Calculated properties

MACE-MPA-0 (machine-learned potential) predicts that Co-site Al (Al(Co)) (next to 6 Co, 3 Cu and 3 Ni) in Co₄NiCu (No. 146) (sublattice concentration 1/16) has a substitutional energy of -1.10 eV. LDA predicts that Mg-site Cd (Cd(Mg)) in MgRhZn (No. 107) (sublattice concentration 1/9) (remark: doubtful: it includes the strain energy of another functional's geometry) has a substitutional energy of 0.46 eV. BEEF-vdW predicts that Ni-site Al (Al(Ni)) (next to 5 Ge, 3 Ni, 1 Pd and 1 Si) in Pd₄Ni₄Ge₅Si₃ (No. 6) (sublattice concentration 1/8) (remark: doubtful: it includes the strain energy of another functional's geometry) has a substitutional energy of 1.28 eV. PET-MAD-S 1.6 (machine-learned potential) predicts that Al-site Pb (Pb(Al)) (next to 6 Al, 2 Nb and 4 Ti) in Ti₄NbAl₅ (No. 8) (sublattice concentration 1/15) has a substitutional energy of 1.53 eV.